* reaction SiH4* → SiH3* + H* on Si-terminated PtSi(011) (axes b < a < c) precovered with 3.8 CH2CHCH2 per nm², A = 1.58 nm²: RPBE//rev-vdW-DF2 (remark: not checked against measurements) energy change of the surface reaction, each species adsorbed on its own -0.75 eV
* N2O* → N2* + O* on Rh(111) already carrying 3.0 × 10¹⁴ CH2CHCH2/cm², A = 1.01 nm²: RPBE//rev-vdW-DF2 (remark: not checked against measurements) energy change of the surface reaction, each species adsorbed on its own -2.36 eV
* N2H4* dissociation to NH2NH* and H* on the Ru(10-15) surface at a Cp precoverage of 1.8 nm⁻², A = 1.69 nm²: optB88-vdW//rev-vdW-DF2 (remark: not checked against measurements) energy change of the surface reaction, each species adsorbed on its own -0.56 eV
* elementary step Ir(cyclo[CH2CHCHCHCHCH])(EtCp)(ads) → Ir(EtCp)(ads) + cyclo[CH2CHCHCHCHCH](ads) on Ir(100): RPBE//rev-vdW-DF2 (remark: this method puts whole depositions too far uphill; an adsorbate's ring lies on the surface, and has nearly left its metal) energy change of the surface reaction, each species adsorbed on its own -1.80 eV
* NbSi2(10-12) surface reaction Si3H8* → SiH3SiH2SiH2* + H* (Si-terminated slab, 13.7 at./nm² of preadsorbed Si), A = 1.53 nm²: optB88-vdW//rev-vdW-DF2 (remark: not checked against measurements; the layer has a lower arrangement that the search missed) energy change of the surface reaction, each species adsorbed on its own -0.97 eV
* CH2OH(ads) → HCHO(ads) + H(ads) on ε-TaN(10-11) (N termination): optB88-vdW//rev-vdW-DF2 (remark: not checked against measurements) energy change of the surface reaction, each species adsorbed on its own -1.85 eV
* the reaction CHCHCHCHC* + O* → CCHCHCHC* + OH* on Pt(111): optB88-vdW//rev-vdW-DF2 (remark: not checked against measurements) energy change of the surface reaction, each species adsorbed on its own -0.24 eV
* the reaction CHNH2* → NH2* + CH* on Al/Cu-terminated η2-CuAl(001) (axes b < c < a): RPBE//rev-vdW-DF2 (remark: not checked against measurements) energy change of the surface reaction, each species adsorbed on its own -0.76 eV
* fluorinated monoclinic ZrO2(-111), with 18.0 F per nm², ligand transfer F* + SiCl4 → Cl* + SiFCl3, which hands Cl to a top Zr atom (originally bonded to 5 F and 3 O; already with 1 Cl in place of as many F), 1.33 nm² cell: ωB97M-V//r2SCAN+rVV10 (remark: not checked against measurements; the product has a lower form; the starting surface has a lower form; the surface is metastable, as it has a lower form) energy change of reaction, separated reactants to products after desorption 1.19 eV, energy of the desorbed gaseous product relative to its adsorbed state 1.07 eV
* cleavage of adsorbed SiH2I2 to adsorbed SiH2I plus adsorbed I on Ru/Si-terminated CsCl-type RuSi(110) precovered to 6.2 CO per nm², A = 0.97 nm²: rev-vdW-DF2 (remark: not checked against measurements; it may split as it lands) energy change of the surface reaction, each species adsorbed on its own -0.98 eV
* adsorbed MoO(OH)Cl2 + adsorbed H → adsorbed MoOCl2 + adsorbed H2O on Si-terminated Mo5Si3(110): optB88-vdW//rev-vdW-DF2 (remark: this method puts whole depositions too far uphill; a bond is so stretched that an adsorbate may be little more than its pieces) energy change of the surface reaction, each species adsorbed on its own 1.01 eV
* reaction cyclo[CH(SiCl2)CHCHCHCH]* → cyclo[CH(SiCl)CHCHCHCH]* + Cl* on Mo/Si-terminated tetragonal MoSi2(110): rev-vdW-DF2 (remark: not checked against measurements) energy change of the surface reaction, each species adsorbed on its own -0.02 eV
* reaction cyclo[C(CH3)(NCH3)N(CH3)Si]* → SiC(CH3)(NCH3)2* on Ni/Si-terminated NiSi(010) (axes b < a < c): RPBE//rev-vdW-DF2 (remark: not checked against measurements; a bond is so stretched that an adsorbate may be little more than its pieces; the surface itself rearranges; a pose that displaces a surface atom is lower) energy change of the surface reaction, each species adsorbed on its own -0.01 eV
* hydrogen-free silicon oxycarbide glass with 9 atomic percent carbon (simulated as Si42C10O64), reaction Si-O + HBr → Si-Br + H-O of one molecule with one Si-O bond, lowest among the bonds of this kind examined: r2SCAN+rVV10 (remark: this method missed its lab check on reaction energies; the glass is a bond-switching model) reaction energy ΔE referenced to the isolated molecule and the bare glass, negative if favorable -1.04 eV
* sixfold-coordinated site on the α-AlF3 (01-12) surface, ligand transfer F* + TiCl4 → Cl* + TiFCl3, which hands Cl to a top Al atom (originally bonded to 6 F; already with 2 Cl in place of as many F), cell area 1.92 nm²: RPBE//r2SCAN+rVV10 (remark: not checked against measurements; the ligand ends on another atom) energy change of reaction, separated reactants to products after desorption 0.20 eV
* W(110) surface reaction step WCl5(s) + Si(CH3)3(s) → WCl4(s) + SiCl(CH3)3(s), with (s) denoting an adsorbed surface species: rev-vdW-DF2 (remark: this method puts whole depositions too far uphill) energy change of the surface reaction, each species adsorbed on its own 0.65 eV
* elementary step SiHCl3* → SiHCl2* + Cl* on CoSi(100) (Co/Si termination) precovered with 1.9 ethylcyclopentadienyl (EtCp) per nm², A = 1.56 nm²: RPBE//rev-vdW-DF2 (remark: not checked against measurements; it may split as it lands) energy change of the surface reaction, each species adsorbed on its own -1.07 eV
* reaction H2* + O* → OH* + H* on Si-terminated Mo3Si(110) precovered with 14.8 Si per nm², A = 1.35 nm²: rev-vdW-DF2 (remark: not checked against measurements; the surface itself rearranges; the layer has a lower arrangement that the search missed) energy change of the surface reaction, each species adsorbed on its own 0.52 eV
* Ga2O3 (amorphous), reaction Ga-O + HCl → Ga-Cl + H-O of one molecule with one Ga-O bond, one Ga–O bond (2.03 Å, chosen for a low saddle-point energy), Ga under attack 5-fold coordinated by O, leaving O 4-fold by Ga at 92°, 94° and 138° to the bond: PBE0-D3(BJ) on r2SCAN+rVV10 geometries (remark: the same calculation in r2SCAN+rVV10 missed its lab check on reaction energies; a learned potential made the glass; other bonds change too; the search is unsure in glasses with a metal; the molecule splits at another bond first) reaction energy ΔE referenced to the isolated molecule and the bare glass, negative if favorable -0.18 eV
* TiSi2(111) surface reaction SiH3Cl* → SiH2Cl* + H* (C54 structure, Si-terminated slab, 5.9 at./nm² of preadsorbed I), A = 1.36 nm²: RPBE//rev-vdW-DF2 (remark: not checked against measurements; the surface itself rearranges; the layer has a lower arrangement that the search missed) energy change of the surface reaction, each species adsorbed on its own 0.71 eV
* AlH(CH3)2* → Al(CH3)2* + H* on Al/Sc-terminated Al3Sc(111) with 3.0 Cp/nm² preadsorbed, A = 2.03 nm²: optB88-vdW//rev-vdW-DF2 (remark: this method puts whole depositions too far uphill; the surface itself rearranges; may include a further rebuilding of the surface) energy change of the surface reaction, each species adsorbed on its own -0.16 eV
* Co(0001) clean surface, reaction AlMe3 → AlMe2* + Me* (dissociative adsorption), surface supercell of 0.84 nm²: RPBE//r2SCAN+rVV10 (remark: not checked against measurements) ΔE_rxn from the separated reactants to the product, at the most favourable site found -0.42 eV
* hydroxylated wurtzite ZnO(10-10), with 3.0 terminal OH, 3.0 bridging OH and 3.0 H2O per nm², reaction O-H* + MoO2Cl2 → O-MoO2Cl* + HCl (first ligand exchange), 1.34 nm² cell: RPBE//r2SCAN+rVV10 (remark: not checked against measurements) reaction energy ΔE at the best site sampled, with reactants and products at infinite separation -0.15 eV
* a-Si3N4 with 4.3 NH2/nm² and 4.3 NH/nm², etch step (*N)2(*NH)Si(NH2) + HCl(g) → (*N)2SiCl(NH2)···*NH2 (HCl adding across the Si-N back bond (to *NH)), Si centre, initial d(Si–N) = 1.71, 1.71, 1.81, 1.85 Å, 1.16 nm² cell: RPBE//r2SCAN+rVV10 (remark: not checked against measurements; its edge-sharing tetrahedra may be unusually reactive; one patch of a glass that a learned potential made; one site of one small amorphous model; other bonds change too; the surface is metastable, as it has a lower form) product energy minus the sum of the isolated reactant energies -2.00 eV
* reaction Hf(HN(CH3)2)CpN* → HfCpN* + HN(CH3)2* on Hf/N-terminated HfN(100): rev-vdW-DF2 (remark: this method puts whole depositions too far uphill) energy change of the surface reaction, each species adsorbed on its own -0.31 eV
* formation of 2 CH2* from C2H4* on the Si termination of HfSi(210) (cell axes ordered b < c < a): RPBE//rev-vdW-DF2 (remark: not checked against measurements) energy change of the surface reaction, each species adsorbed on its own -0.01 eV
* surface reaction RuCl4* + AlH2* ⟶ AlH2Cl* + RuCl3* on the Al/Ru-terminated RuAl(110) slab: r2SCAN+rVV10//rev-vdW-DF2 (remark: this method puts whole depositions too far uphill; the slab's lower magnetic state isn't used) energy change of the surface reaction, each species adsorbed on its own -0.58 eV
* clean α-Al2O3(0001), etch step *AlF2 + HF(g) → *AlF2-F + H (on 1 O), where F is shared with Al (HF splitting its H-F bond; once the site has reacted with 2 HF), cell area 1.37 nm²: HSE06-D3(BJ)//r2SCAN+rVV10 (remark: not checked against measurements) reaction energy with the separated reactants as the zero of energy -3.27 eV
* α-cristobalite SiO2 (101) slab, NH2 coverage 4.9 nm⁻², etch step (*O)3SiF + HCl(g) → (*O)2SiClF + *OH (HCl breaking the Si-O back bond), in-plane cell area of 1.63 nm²: r2SCAN+rVV10 (remark: not checked against measurements; the surface is metastable, as it has a lower form) product energy minus the sum of the isolated reactant energies 0.63 eV, reaction energy ΔE at the best site identified (product minus isolated reactants) 0.07 eV
* Hf2Si2O5N2 (amorphous), reaction Hf-N + HCl → Hf-Cl + H-N of one molecule with one Hf-N bond, lowest among the bonds of this kind examined: r2SCAN on r2SCAN+rVV10 geometries (remark: the same calculation in r2SCAN+rVV10 missed its lab check on reaction energies; a learned potential made the glass; the search is unsure in glasses with a metal; the attacked bond doesn't fully break) reaction energy ΔE referenced to the isolated molecule and the bare glass, negative if favorable -1.10 eV
* Si(100)-(2×1):Br with one Br on each dimer atom, etch step (*Si)2SiBr2 + F(g) → (*Si)SiBr2F + *Si• (F• breaking the Si-Si back bond; once the site has reacted with 1 Br2), cell area 1.18 nm²: rev-vdW-DF2//r2SCAN+rVV10 (remark: not checked against measurements; includes the strain of a crowded layer; one ligand starts as a bridge to another atom; other bonds change too) ΔE (separated reactants → product, best site) -4.73 eV
* I elimination from SiI2OC(CH3)(CHC(CH3)(O))* on Sc/Si-terminated ScSi(010), lattice axes ordered c < a < b, yielding SiIOC(CH3)(CHC(CH3)(O))* + I*: rev-vdW-DF2 (remark: not checked against measurements) energy change of the surface reaction, each species adsorbed on its own -1.17 eV